compound; symmetry; system; functional; result
InP; F-43m; ordered alloy with Y on 1 of 8 In sites, neutral In7YP8 cell of symmetry F-43m; r2SCAN; mean a-axis lattice parameter in terms of the host cell 5.962 Å
Ru (ruthenium); P6₃/mmc; ordered substitutional alloy with Al occupying 1/16 of the Ru sites, Ru₁₅Al (P6̄m2), uncharged cell; r2SCAN; "mean a-axis lattice parameter in terms of the host cell 2.705 Å; mean cell parameter c, normalised to the host cell 4.270 Å"